First-principles data

Within r²SCAN, Ag2Sb2MnSe6 in C2/m is found to have a magnetic moment per atom of 0.38 μB per atom.
Fe₂Pd₃Ni₃ intermetallic in Pmmm was studied in r²SCAN, where its magnetic moment per atom equals 1.25 μB per atom.